{"formula": "atomic Ge incorporated interstitially in silicon-rich a-SiN:H ([H] = 13 at.%)", "case": "charge q = +2, EF − E_VBM = Eg/2, mean of the per-cell minimum-energy sites", "xc": "PBEsol on r2SCAN geometries", "remark": "not checked against measurements; the glass is a bond-switching model", "formation energy in the Ge-rich limit (bulk Ge reference) [eV]": 2.98, "solution energy relative to an isolated Ge atom [eV]": -1.17}